Within DFT-r2SCAN, an ordered alloy with Ga on 1 of 16 W sites in W [Im-3m] (neutral W15Ga supercell, space group Pm-3m, uniaxial tension along [100], transverse stresses relaxed) is found to have an interatomic distance for the most elongated W–W neighbor pair under 12.5% tensile strain of 3.610 Å, an interatomic distance for the most elongated W–W neighbor pair under 15% tensile strain of 3.682 Å and an interatomic distance for the most elongated W–W neighbor pair under 17.5% tensile strain of 3.742 Å.